DFT results

compound & space group & case & theory & remark & result \\
\hline
the gas-phase ion-pair formation e⁻ + ZnCl2(py) → ZnCl2⁻ + pyridine⁺ + e⁻ & - & py: pyridine & ωB97M-V//ωB97X-D3(BJ) & not checked against measurements & thermodynamic threshold energy at 0 K 9.11 eV \\
BiSbTe3 & P2/m & Hf on Bi's site, an ordered alloy, with the pure elements as reservoirs & DFT-HSE06 & an unsure finite-size correction; a hybrid suits this metal reservoir poorly; not checked against measurements & ΔHf (EF = E_VBM + Eg/2) -1.87 eV; energetically most favorable charge state, Fermi level halfway between VBM and CBM 1 e; formation energy at the VBM for charge state +1 -2.18 eV \\
Ga dangling bond back-bonded to three N atoms near the interface of SiO₂ on the polar faces of Al₀.₂₅Ga₀.₇₅N & - & 0.6 Å into the Al0.25Ga0.75N from interface 1, the metal face, (0001), of Al0.25Ga0.75N against SiO2, total charge 0, reaction: Ga• + HCl → Ga-Cl + H & RPBE & one path at one site in one model; the released atom ends up bonded, not free; an end point may not be fully relaxed; may include a change elsewhere in the stack; the path dips below its start; not checked against measurements & ΔEIS vs. DB⁰ + HCl(g) 1.19 eV \\
amorphous Ga2O3 & - & O atom (bonded to 4 Ga; to 3 Ga without the defect; 3.49 Å from the defect) at an O vacancy holding one H (charge -1; as H on metal; the missing O was bonded to 3 Ga; nearest metals Ga at 1.3 Å, Ga at 1.6 Å, Ga at 2.6 Å, Ga at 3.5 Å and Ga at 3.5 Å) & DFT-r2SCAN & not checked against measurements; a learned potential made the glass; metals trap two of the electrons, and in HSE06 such forms are almost never as stable as charge +1; without the cell's charged background, about 0.2 eV higher per unit of positive charge; with the core hole its sign may differ & O 1s XPS binding energy shift (initial-state approximation) referenced to the mean of all O sites in the defect-free film -0.23 eV; initial-state contribution to the O 1s binding energy shift, referenced to the same atom with no defect present -0.48 eV \\
Mo (molybdenum) & Im3̄m, No. 229 & La replacing Mo at the coherent twin interface with (112) twin plane & PBEsol on r2SCAN geometries & not checked against measurements & ΔE_seg (site adjacent to the fault plane, nearest position, negative = segregation favored) -0.195 eV; E_seg at the most stable site near the fault, negative for binding -0.489 eV \\
Al₃Ni & Pnma, No. 62 & Al-on-Ni antisite & r2SCAN + dilute-defect thermodynamics & not checked against measurements & effective energy of formation of the defect at low temperature, stoichiometric crystal 1.68 eV \\
lanthanum and niobium co-doped tetragonal-phase HfO₂ (P42/nmc), at 6.25% and 6.25% of cation sites, respectively & - & stress-free, Hf₂₈La₂Nb₂O₆₄ SQS supercell, one configuration & DFT-PBEsol & the same calculation in r2SCAN+rVV10 missed its lab check; the tetragonal cell is distorted, and is tetragonal only on average & relative energy with respect to the ferroelectric Pca2_1 phase 34.8 meV per formula unit \\
gas-phase dissociation c-Si6H12⁺ → H11Si6 (SMILES [SiH]1[SiH2][SiH2][SiH2][SiH2][SiH2]1) + H⁺ & - & parent molecule: cyclohexasilane & ωB97M-V//ωB97X-D3(BJ) & not checked against measurements & dissociation energy D_0 8.35 eV \\
gaseous PCl2(SMe) & - & name: dichloro(methanethiolato)phosphine & ωB97M-V//ωB97X-D3(BJ) & not checked against measurements & first vertical ionization energy 9.68 eV; adiabatic IP 8.98 eV; adiabatic electron affinity 1.10 eV; anion VDE 3.03 eV \\
Ge(100)-(2×1), with one OH and one H on each dimer, and every OH on the same side of the row & - & band of the Mo-O stretch of O bonded to Ge and Mo (mixed with the Ge-O stretch of O bonded to Ge and Mo; one mode per cell) at the reacting site after the step O-H* + MoO2Cl2 → O-MoO2Cl* + HCl, 1.3 nm² cell & r2SCAN+rVV10 & the product may have lower forms & harmonic wavenumber 772 cm-1; ω_harm (D in place of H) 774 cm-1 \\
amorphous mixed oxide of indium, gallium and zinc in the atomic proportions 5:1:6 & - & nearest metal to an H on metal at an O vacancy holding one H (charge -1; with two electrons trapped on metals) & r2SCAN ΔSCF & not checked against measurements; a learned potential made the glass; without the cell's charged background, about 0.2 eV higher per unit of positive charge; most sites may ionize in a larger cell; some sites include a lasting rearrangement of the glass; most sites are probably less stable than at charge +1 & mean Zn 2p core-level binding-energy shift over 4 Zn sites (relative to the Zn mean in the defect-free film) 0.13 eV; Zn 2p XPS binding-energy shift from the element's average in the defect-free film (lowest of 4 sites occupied by Zn) -0.06 eV; Zn 2p BE shift vs. the defect-free film's Zn mean (highest of 4 sites occupied by Zn) 0.35 eV \\
amorphous InGaZnO4 of low density (5.53 g/cm³) & - & Zn atom (bonded to 4 O; 3.59 Å from the defect) at an O vacancy (charge 0; the missing O was bonded to 3 In and 1 Zn; nearest metals In at 1.7 Å, Zn at 2.0 Å, In at 2.5 Å, In at 2.9 Å and In at 2.9 Å) & DFT-r2SCAN & not checked against measurements; a learned potential made the glass; with the core hole its sign may differ & Zn 1s XPS binding energy shift (initial-state approximation) referenced to the mean of all Zn sites in the defect-free film -0.29 eV; initial-state contribution to the Zn 1s binding energy shift, referenced to the same atom with no defect present -0.23 eV \\
aqueous conversion of [Fe(C2H6NO)(H2O)4]²⁺ (octahedral, sextet, ligand bound by 1 alcohol O and 1 amine N) to [Fe(C2H7NO)(OH)(H2O)3]²⁺ (octahedral, sextet, ligand bound by 1 alcohol OH and 1 amine N, protonated at coordinated alcohol O) & - & balanced by liquid water; ligand, in any protonation state: ethanolamine & PBE0-D3(BJ)/SMD//B3LYP-D4 with no outer waters & not checked against measurements & standard Gibbs energy change at 25 °C 3.5 kJ/mol \\
single gas-phase pair of neutral Zr and La atoms & - & lowest state identified, atoms colliding head-on, vs. initial relative kinetic energy & scalar-relativistic PBE0 & not checked against measurements & classical turning point at 1 eV 1.944 Å; classical turning point at 3 eV 1.873 Å; classical turning point at 10 eV 1.720 Å; classical turning point at 30 eV 1.512 Å; classical turning point at 100 eV 1.235 Å; classical turning point at 300 eV 0.968 Å \\
gas-phase dissociation Se(iPr)2 → Se(iPr) + iPr & - & - & CCSD(T)//ωB97X-D3(BJ) & not checked against measurements & ΔE_diss(0 K) 2.60 eV \\
uncovered (0001) face of ruthenium & - & band of the C-C stretch of CH bonded to two C and Ru (the 2nd highest in wavenumber of 4 such; one mode per cell) at the reacting site after the step aniline → NHPh* + H* (aniline dissociates at a bond to H), 1.0 nm² supercell & r2SCAN+rVV10 & not checked against measurements; the product may have lower forms & surface-normal component of the infrared intensity per cell 0.3 km/mol \\
zircon-type ZrSiO₄ & - & missing O atom, charge +2, atom: O with 2 Si at 1.65 to 1.75 Å and 1 Zr at 2.33 Å, 4.2 Å from the defect & HSE06 ΔSCF on r2SCAN geometries & such values missed their lab check & O 1s BE shift vs. pristine crystal 1.80 eV \\
single gas-phase pair of neutral Sb and Xe atoms & - & lowest electronic state found, classical scattering, repulsive part of the potential, vs. center-of-mass energy & scalar-relativistic CCSD(T) & not checked against measurements & momentum-transfer cross section at 100 eV 6.23 Å²; momentum-transfer cross section at 300 eV 3.87 Å² \\
4H-carborundum & - & W interstitial defect, 4H polytype, charge 0, atom: Si with 4 C at 1.78 to 2.02 Å and 1 W at 2.24 Å, 2.2 Å from the defect & HSE06 ΔSCF on r2SCAN geometries & such values missed their lab check; the frozen core may make Si's shifts 10 to 20% too large & Si 2p core-level shift relative to the same site in the perfect crystal 0.11 eV; Si 2p core-level shift with respect to the site-averaged pristine bulk value 0.13 eV \\
a 3-layer stack of WSe2 in AbA BaB AbA stacking & - & sites lettered from the bottom, anions in capitals & DFT (LDA) & not checked against measurements & out-of-plane distance between the interfacial atomic planes of layers 1 and 2 from the bottom 3.069 Å; out-of-plane distance between the interfacial atomic planes of layers 2 and 3 from the bottom 3.069 Å \\
amorphous In-Ga-Zn oxide (In:Ga:Zn = 2:2:1) & - & O atom (bonded to 1 In, 2 Ga and 1 Zn; to 1 In and 2 Zn without the defect; 2.57 Å from the defect) at interstitial H (charge -1; as H on metal; nearest metals Zn at 1.6 Å, In at 2.0 Å, In at 3.3 Å, Ga at 3.4 Å and In at 3.6 Å) & HSE06 on r2SCAN geometries & such values missed their lab check; a learned potential made the glass; usually not the lowest form at this charge; includes a lasting rearrangement of the glass & C_Q(¹⁷O) -3.18 MHz \\
gas-phase dissociative ionization e⁻ + Co(CO)(NO)(CNMe) → Co(CO)(CNMe) + NO⁺ + 2 e⁻ & - & CNMe: methyl isocyanide & ωB97M-V//ωB97X-D3(BJ) & not checked against measurements; the double hybrid and the other functionals disagree; spin-contaminated & thermodynamic threshold energy at 0 K 10.89 eV \\
amorphous SiO2 with 4.1 OH per nm² & - & trichloro(cyclopentadienyl)hafnium adsorbed, 1.45 nm² cell & HSE06-D3(BJ)//r2SCAN+rVV10 & not checked against measurements; one patch of a glass that a learned potential made; the slab has a lower form & molecular adsorption energy, E(surface + molecule) − E(surface) − E(molecule) -1.18 eV \\
S at the Σ5 (001) twist grain boundary in fcc Ir & - & one solute atom per 0.74 nm² & RPBE & the same calculation in r2SCAN missed its lab check & ΔE_seg for the most stable segregation site, bulk Ir substitutional reference (negative = attractive) -1.54 eV \\